Within r2SCAN meta-GGA, LaAlF6 [R-3m] is found to have a V/N of 12 Å3/atom.